{"compound": "TbPdC2", "space_group": "Amm2", "method": "SevenNet-0 (machine-learned potential)", "bulk modulus [GPa]": 129}
{"compound": "In6NP4As", "space_group": "P3m1", "method": "GFN1-xTB (tight binding)", "bulk modulus [GPa]": 63}
{"compound": "La2FeRhGe4", "space_group": "Amm2", "method": "MACE-MPA-0 (machine-learned potential)", "bulk modulus [GPa]": 81}
{"compound": "Pt3ZrO", "space_group": "Pm-3m", "system": "on the lattice of Ti3ZrO", "method": "r²SCAN", "bulk modulus [GPa]": 225}
{"compound": "LuYAsSb", "space_group": "R3m", "method": "r²SCAN", "bulk modulus [GPa]": 74}
{"compound": "PdSi2", "space_group": "Pnnm", "method": "PET-MAD-S 1.6 (machine-learned potential)", "bulk modulus [GPa]": 135}
{"compound": "Co2TiCu2", "space_group": "R-3m", "method": "SevenNet-0 (machine-learned potential)", "bulk modulus [GPa]": 102}
{"compound": "ordered Hg0.5Zn0.5S0.75Te0.25", "space_group": "Cm", "method": "SevenNet-l3i5 (machine-learned potential)", "bulk modulus [GPa]": 51}
{"compound": "WRh2", "space_group": "I4/mmm", "method": "MACE-MPA-0 (machine-learned potential)", "bulk modulus [GPa]": 261}
{"compound": "FrKNaSb", "space_group": "P-3m1", "method": "PBEsol", "bulk modulus [GPa]": 11}
{"compound": "Mg4La2PtAg", "space_group": "Amm2", "method": "r²SCAN", "bulk modulus [GPa]": 55}
{"compound": "Ti2Co3Zn", "space_group": "R-3m", "method": "SevenNet-l3i5 (machine-learned potential)", "bulk modulus [GPa]": 191}